Simulation summary

Formula, Symmetry, Case, measured, Functional, Result
Fe3CoPtNi, P4mm, "Al dopant on a Fe site (next to 4 Co, 4 Fe and 4 Pt), dopant: Al, 16.7%", -, PBEsol, lattice parameter a 2.674 Å; lattice constant c 9.986 Å; avg. dopant–NN distance (12 neighbors) 2.592 Å; relative change in volume per atom 1.059 %
In4AlP3As2, R3m, -, -, PBE, lattice parameter a 4.211 Å; lattice constant c 51.57 Å; density 4.585 g/cm^3; ⟨dNN⟩ 2.538 Å; shortest interatomic distance 2.375 Å
ZrTi2N3, Immm, -, -, r2SCAN, lattice parameter a 3.088 Å; unit-cell edge length b 4.382 Å; lattice constant c 9.275 Å
Ga2AlAs2Sb, P3m1, -, -, r2SCAN, lattice parameter a 4.121 Å; lattice constant c 10.12 Å; density 4.888 g/cm^3; ⟨dNN⟩ 2.485 Å; shortest interatomic distance 2.447 Å
Nb5Se4, I4/m, -, "a = 9.868, c = 3.447 Å (Ti5Te4 type, single crystal, single-crystal X-ray diffraction)", PBEsol, lattice parameter a 9.857 Å; lattice constant c 3.399 Å
ScSbSTe2, -, two-dimensional (2D) nanosheet, -, PBEsol, lattice parameter a 4.003 Å; ⟨dNN⟩ 2.832 Å; out-of-plane distance between the outermost atoms 6.686 Å; mean bond length at the S site for 6-fold coordination 2.838 Å
Lu4Sb3P, Pm-3m, "Ca dopant on a Lu site (next to 6 Sb), 1 in every 16 substituted", -, PBEsol, lattice parameter a 5.896 Å; avg. dopant–NN distance (6 neighbors) 2.985 Å; relative change in volume per atom 0.955 %
V5B2Si T2 phase, -, "C dopant on a B site, dopant: C, 25%", -, r2SCAN, lattice parameter a 5.727 Å; lattice constant c 10.67 Å; average distance from the dopant site to its nearest neighbor 1.883 Å; relative change in volume per atom -1.460 %